Q: What does DFT (PBEsol) give for Li₂Ga₂SeTe₃ in #5?
A: The compression modulus is 32 GPa.

Q: What does MACE-MPA-0 (machine-learned potential) give for TaV₂Co₅ in #139?
A: The compression modulus is 190 GPa.